First-principles data

amorphous In-Ga-Zn oxide (In:Ga:Zn = 3:1:2), In atom (bonded to 7 O; 3.87 Å from the defect) at an O vacancy (charge +2; the missing O was bonded to 2 In and 2 Zn; nearest metals Zn at 1.9 Å, In at 2.2 Å, In at 2.3 Å, Zn at 2.5 Å and In at 3.6 Å); HSE06 on r2SCAN geometries (remark: such values missed their lab check, which had only other elements; a learned potential made the glass); quadrupole coupling C_Q of ¹¹⁵In: -273 MHz
amorphous In-Zn oxide (In:Zn = 2:1), In atom (bonded to 5 O at 2.01 to 2.27 Å), defect-free, quenched sample 1; r2SCAN with semicore states (remark: such values missed their lab check, which had only other elements; a learned potential made the glass); quadrupole coupling C_Q of ¹¹⁵In: -280 MHz
amorphous phase of In-Ga-Zn-O with 10:1:1 cation stoichiometry, In atom (bonded to 6 O at 2.05 to 2.36 Å), non-defective cell, melt-quench realization 4; DFT (r2SCAN) (remark: such values missed their lab check, which had only other elements; a learned potential made the glass); quadrupole coupling C_Q of ¹¹⁵In: 183 MHz; field-gradient asymmetry η: 0.72
amorphous phase of In-Ga-Zn-O with 2:2:1 cation stoichiometry, In atom (with a share of the trapped electrons; neighbours O at 2.10, 2.15, 2.21 and 2.53 Å; nearest metal In at 2.83 Å; 4.74 Å from the defect) at interstitial H (charge -1; as a hydroxyl; nearest metals Ga at 2.4 Å, In at 2.6 Å, In at 2.7 Å, In at 3.2 Å and In at 3.2 Å); HSE06 on r2SCAN geometries (remark: such values missed their lab check, which had only other elements; a learned potential made the glass; metals trap two of the electrons, and in HSE06 such forms are almost never as stable as charge +1; includes a lasting rearrangement of the glass); quadrupole coupling C_Q of ¹¹⁵In: -310 MHz; field-gradient asymmetry η: 0.11
amorphous phase of In-Ga-Zn-O with 4:2:3 cation stoichiometry, In atom (bonded to 6 O; to 5 O without the defect; 2.75 Å from the defect) at interstitial H (charge -1; as a hydroxyl; nearest metals Zn at 2.5 Å, In at 2.7 Å, In at 2.7 Å, In at 2.9 Å and Ga at 3.1 Å); LAK on r2SCAN geometries (remark: such values missed their lab check, which had only other elements; a learned potential made the glass; it may ionize in a larger cell; metals trap two of the electrons, and in HSE06 such forms are almost never as stable as charge +1); quadrupole coupling C_Q of ¹¹⁵In: 192 MHz
amorphous In-Ga-Zn oxide (In:Ga:Zn = 1:3:2), In atom (bonded to 5 O at 2.05 to 2.32 Å), defect-free, quenched sample 5; DFT (r2SCAN) (remark: such values missed their lab check, which had only other elements; a learned potential made the glass); quadrupole coupling C_Q of ¹¹⁵In: 253 MHz; field-gradient asymmetry η: 0.53
underdense amorphous InGaZnO₄ of density 5.53 g/cm³, In atom (bonded to 4 O and 1 H; to 5 O without the defect; 2.13 Å from the defect) at an O vacancy holding two H (charge +2; as one H on metal and a hydroxyl; the missing O was bonded to 2 In and 2 Zn; nearest metals In at 1.9 Å, In at 2.1 Å, Zn at 2.4 Å, Zn at 3.1 Å and Ga at 3.6 Å); DFT (r2SCAN) (remark: such values missed their lab check, which had only other elements; a learned potential made the glass); quadrupole coupling C_Q of ¹¹⁵In: -211 MHz; field-gradient asymmetry η: 0.83
amorphous InGaO_x (In/Ga = 3/1), In atom (bonded to 6 O at 2.12 to 2.31 Å), non-defective cell, melt-quench realization 1; LAK on r2SCAN geometries (remark: such values missed their lab check, which had only other elements; a learned potential made the glass); quadrupole coupling C_Q of ¹¹⁵In: -98 MHz
amorphous phase of In-Ga-Zn-O with 2:1:1 cation stoichiometry, In atom (bonded to 5 O and 1 H; to 6 O without the defect; 2.14 Å from the defect) at an O vacancy holding two H (charge 0; as two H on metals; the missing O was bonded to 3 In and 1 Zn; nearest metals In at 2.0 Å, In at 2.2 Å, In at 2.3 Å, Zn at 3.1 Å and Ga at 3.6 Å); DFT (r2SCAN) (remark: such values missed their lab check, which had only other elements; a learned potential made the glass; the sign means little, as η is near 1); quadrupole coupling C_Q of ¹¹⁵In: 182 MHz; field-gradient asymmetry η: 0.91
amorphous InZnO_x (In/Zn = 1/1), In atom (bonded to 6 O; 3.46 Å from the defect) at interstitial H (charge +1; as a hydroxyl; nearest metals Zn at 2.3 Å, Zn at 2.5 Å, In at 2.7 Å, Zn at 2.7 Å and In at 2.9 Å); LAK on r2SCAN geometries (remark: such values missed their lab check, which had only other elements; a learned potential made the glass; includes a lasting rearrangement of the glass); quadrupole coupling C_Q of ¹¹⁵In: 273 MHz
amorphous In2O3, In atom (bonded to 5 O at 2.09 to 2.16 Å), defect-free, quenched sample 1; HSE06 on r2SCAN geometries (remark: such values missed their lab check, which had only other elements; a learned potential made the glass); quadrupole coupling C_Q of ¹¹⁵In: 206 MHz
amorphous In-Ga oxide (In:Ga = 1:1), In atom (bonded to 6 O at 2.13 to 2.24 Å), defect-free, quenched sample 1; HSE06 on r2SCAN geometries (remark: such values missed their lab check, which had only other elements; a learned potential made the glass); quadrupole coupling C_Q of ¹¹⁵In: -66 MHz
amorphous phase of In-Ga-Zn-O with 4:1:1 cation stoichiometry, In atom (neighbours O at 2.10, 2.11, 2.13 and 2.31 Å; H at 1.82 and 2.29 Å; nearest metal In at 3.17 Å; 1.82 Å from the defect) at an O vacancy holding two H (charge 0; as two H on metals; the missing O was bonded to 3 In and 1 Zn; nearest metals In at 2.1 Å, In at 2.1 Å, In at 2.1 Å, In at 3.3 Å and In at 3.8 Å); DFT (r2SCAN) (remark: such values missed their lab check, which had only other elements; a learned potential made the glass; includes a lasting rearrangement of the glass); quadrupole coupling C_Q of ¹¹⁵In: -233 MHz; field-gradient asymmetry η: 0.44
amorphous InGaO_x (In/Ga = 1/2), In atom (bonded to 6 O at 2.01 to 2.55 Å), non-defective cell, melt-quench realization 1; LAK on r2SCAN geometries (remark: such values missed their lab check, which had only other elements; a learned potential made the glass); quadrupole coupling C_Q of ¹¹⁵In: -236 MHz
amorphous phase of In-Ga-Zn-O with 5:1:6 cation stoichiometry, In atom (bonded to 7 O at 2.10 to 2.59 Å), non-defective cell, melt-quench realization 2; LAK on r2SCAN geometries (remark: such values missed their lab check, which had only other elements; a learned potential made the glass); quadrupole coupling C_Q of ¹¹⁵In: -184 MHz
amorphous phase of In-Ga-Zn-O with 2:1:2 cation stoichiometry, In atom (bonded to 6 O; 2.88 Å from the defect) at interstitial H (charge -1; as a hydroxyl; nearest metals Ga at 2.3 Å, In at 2.4 Å, In at 2.6 Å, Zn at 2.7 Å and In at 2.9 Å); HSE06 on r2SCAN geometries (remark: such values missed their lab check, which had only other elements; a learned potential made the glass; metals trap two of the electrons, and in HSE06 such forms are almost never as stable as charge +1); quadrupole coupling C_Q of ¹¹⁵In: 161 MHz
amorphous phase of In-Ga-Zn-O with 3:2:1 cation stoichiometry, In atom (bonded to 6 O; 3.49 Å from the defect) at interstitial H (charge -1; as H on metal; nearest metals In at 1.9 Å, In at 2.0 Å, Ga at 2.8 Å, Ga at 3.0 Å and In at 3.5 Å); DFT (r2SCAN) (remark: such values missed their lab check, which had only other elements; a learned potential made the glass; the structure isn't a minimum in HSE06; usually not the lowest form at this charge); quadrupole coupling C_Q of ¹¹⁵In: 136 MHz; field-gradient asymmetry η: 0.49
amorphous phase of In-Ga-Zn-O with 5:1:3 cation stoichiometry, In atom (bonded to 6 O; 2.53 Å from the defect) (the higher in coupling of 2 such) at interstitial H (charge +1; as a hydroxyl; nearest metals In at 2.5 Å, In at 2.5 Å, In at 3.0 Å, In at 3.0 Å and In at 3.0 Å); LAK on r2SCAN geometries (remark: such values missed their lab check, which had only other elements; a learned potential made the glass); quadrupole coupling C_Q of ¹¹⁵In: -76 MHz
amorphous phase of In-Ga-Zn-O with 3:1:1 cation stoichiometry, In atom (bonded to 5 O at 2.09 to 2.21 Å), non-defective cell, melt-quench realization 4; HSE06 on r2SCAN geometries (remark: such values missed their lab check, which had only other elements; a learned potential made the glass); quadrupole coupling C_Q of ¹¹⁵In: 240 MHz
amorphous phase of In-Ga-Zn-O with 1:4:1 cation stoichiometry, In atom (bonded to 4 O and 1 H; to 5 O without the defect; 1.90 Å from the defect) at an O vacancy holding one H (charge +1; as H on metal; the missing O was bonded to 1 In and 2 Ga; nearest metals Zn at 2.0 Å, In at 2.3 Å, Ga at 2.7 Å, Ga at 3.1 Å and Ga at 3.4 Å); DFT (r2SCAN) (remark: such values missed their lab check, which had only other elements; a learned potential made the glass; includes a lasting rearrangement of the glass); quadrupole coupling C_Q of ¹¹⁵In: -96 MHz; field-gradient asymmetry η: 0.21